Rb2VTeSe2 (C2/m) was studied in r2SCAN+rVV10, where its average volume per atom equals 35.1 A^3/atom. Within r2SCAN+U, PuY$_2$CeO$_8$ (Pmmm) is found to have an energy above the convex hull of 65 meV atom⁻¹ and a mass density of 7.51 g/cc. Fe$_4$MnTi$_5$ (P4/mmm) was studied in r2SCAN, where its average volume per atom equals 12.8 A^3/atom. TiTa2B6 (P6/mmm) was studied in r2SCAN, where its free-carrier plasma frequency equals 7.51 eV, its rms Fermi velocity ⟨v_F²⟩^(1/2) equals 8.99 ×10⁵ m/s, its bulk resistivity × electron mean free path equals 8.05 ×10⁻¹⁶ Ω m², its lowest Drude plasma frequency equals 7.47 eV, its largest principal value of ω$_p$ equals 7.57 eV and its ρλ product along the best axis equals 7.82 ×10⁻¹⁶ Ω m². Within r2SCAN+rVV10 shifted to the HSE06 gap, FrGeH$_3$ (Pmn2$_1$) is found to have an index of refraction for a-polarized light (589 nm) of 2.15, a refractive index n$_b$ at 589 nm of 2.14 and a n (E ∥ c, λ = 589 nm) of 2.16. Within r2SCAN, PdNi$_2$V (I4/mmm) is found to have a DOS at E$_F$ of 0.68 per eV per atom. Within r2SCAN+U+rVV10, MnFr$_2$Cl$_6$ (Fm$\bar{3}$m) is found to have an average QTAIM atomic volume of Fr of 39.0 Å³, an average QTAIM atomic volume of Mn of 8.4 Å³ and an average QTAIM atomic volume of Cl of 30.2 Å³. WSe$_6$ICl$_6$ (P$\bar{1}$) was studied in r2SCAN+U+rVV10, where its dE_g/dP equals -121 meV/GPa, its theoretical derivative of the band gap with respect to ln V equals 1.99 eV, its theoretical hydrostatic deformation potential of the lowest direct gap (dE/d ln V) equals 2.11 eV, its normalized volume derivative of the magnetic moment, (V/M)(dM/dV) equals -0.17 and its bulk modulus −V(∂P/∂V) equals 16.5 GPa. Ba$_3$As$_{14}$ (P2$_1$/c) was studied in r2SCAN+rVV10 shifted to the HSE06 gap, where its theoretical absorption onset relative to the band gap equals 0.08 eV, its photon energy at which the direct absorption coefficient reaches 10 μm⁻¹ equals 2.03 eV, its α$_{dir}$(589 nm) equals 12 per μm and its photovoltaic efficiency limit of a 0.5 μm film from direct optical transitions equals 24.9 %. Pd$_5$YSi$_2$ (Immm) was studied in r2SCAN, where its ε$_1$ at 633 nm equals -6.5 and its imaginary part of the relative permittivity at 633 nm equals 20. Hf$_6$CoBr$_{15}$ (Im$\bar{3}$m) was studied in r2SCAN+rVV10 shifted to the HSE06 gap, where its α$_{dir}$(589 nm) equals 5.6 per μm and its photovoltaic efficiency limit of a 0.5 μm film from direct optical transitions equals 22.7 %. La$_4$Sb$_2$N (I4/mmm) was studied in r2SCAN+rVV10, where its imaginary dielectric function ε$_2$ (interband only) at 3 eV equals 7.7 and its imaginary dielectric function ε$_2$ (interband only) at 5 eV equals 8.6.